DFT results

At the DFT-PBEsol level, Hg3ZnS4 [P-43m] shows a lowest Γ-point phonon frequency excluding acoustic modes (imaginary reported as negative) of 25.23 cm-1.
At the MACE-MPA-0+D3(BJ) (machine-learned potential) level, rhombohedral YSc$_2$InN$_4$ [No. 160] shows a lowest Γ-point phonon frequency excluding acoustic modes (imaginary reported as negative) of 93.72 cm-1.
According to hybrid DFT (HSE06), rhombohedral ordered Ge$_{0.5}$Sn$_{2.5}$C [No. 160] has a calculated energy gap of 0.0 eV.
At the HISS+SOC level, rhombohedral BaBi$_2$ZrO$_6$ [No. 148] (at 4.5 GPa) shows a calculated minimum direct band gap of 4.052 eV.
At the DFT-PBEsol level, BaPdO3 [Pm-3m] shows an average DOS within approximately ±0.2 eV of the Fermi level of 1.099 states/eV per atom and a relative energy vs. the P63mc polymorph of 152.8 meV per atom.
According to hybrid DFT (HSE06), AuAg2Zn [I-4m2] has a calculated energy gap of 0.0 eV.
At the hybrid DFT (HSE06) level, hexagonal Nb$_2$CN [No. 194] shows a calculated energy gap of 0.0 eV.
At the r2SCAN+rVV10 level, r-BN [R3m] (at 4.5 GPa) shows an a of 2.493 Å, a length of lattice vector c of 8.997 Å, a crystal density of 2.553 g/cm³, a mean NN distance of 1.439 Å, a distance from nitrogen to the closest atom in its first coordination shell of 1.439 Å and a maximum distance from N to its first-shell neighbors of 1.439 Å. When BN (r-BN, R3m) at ambient pressure is measured, a = 2.504, c = 10 Å (298 K, X-ray structural analysis). When BN (rhombohedral, R3m) at ambient pressure is measured, the density is 2.25 g/cm³.
According to MACE-MPA-0 (machine-learned potential), orthorhombic SrLaCo [No. 63] (remark: without LO-TO splitting) has an ω$_{max}$(Γ) of 207 cm-1.
At the PET-MAD-S 1.6 (machine-learned potential) level, CaAuMgSi2 [I-4m2] shows a bulk modulus B$_0$ of 75 GPa.
At the hybrid DFT (HSE06) level, tetragonal Pt$_3$Cu [No. 139] (remark: doubtful) shows an average Fermi velocity of 3.339 10⁵ m/s.
According to DFT-PBEsol, rhombohedral MgVI$_4$ [No. 166] (remark: doubtful: it includes the strain energy of another functional's geometry) has a ΔE$_f$ of -1.0 eV atom⁻¹.
At the vdW-DF-cx level, Lu2N [R-3m] shows an average DOS within approximately ±0.2 eV of the Fermi level of 0.767 states/eV per atom.
At the DFT-PBEsol level, tetragonal Ba$_2$CoAuN [No. 123] (at 3 GPa) (remark: without LO-TO splitting) shows an ω$_{max}$(Γ) of 848 cm-1.
According to DFT-PBEsol, trigonal WVC$_2$ [No. 157] (on the lattice of WTiC2) has a phonon-limited basal-plane resistivity at 300 K of 46.94 uOhm cm, a phonon-induced electrical resistivity in the c direction at 300 K of 85.86 uOhm cm, an EPC constant λ of 0.624 and an electronic MFP λ$_e$ (T = 300 K) of 3.021 nm.
According to DFT (LDA), rhombohedral ordered LaIn$_{0.5}$Ga$_{0.5}$O$_3$ [No. 148] has a conduction-band effective mass of 0.56 m_0.